{"formula": "gaseous TiCl4(PH3)", "case": "name: tetrachloro(phosphine)titanium", "xc": "ωB97M-V//ωB97X-D3(BJ)", "weight of Ti-centered 3d orbitals in the fragmented anion's excess-electron orbital [%]": 72, "weight of Cl-centered 3p orbitals in the fragmented anion's excess-electron orbital [%]": 19, "contribution from outside the free atoms' occupied shells to the added electron's orbital in the fragmented anion [%]": 8, "square root of the mean-square radius of the fragmented anion's excess-electron orbital [Å]": 1.3}